First-principles data

Task: estimate the r2SCAN+rVV10 result for Sn$_2$CuSb$_3$ (R3m).
Answer: G-modulus 16 GPa and E-modulus 44 GPa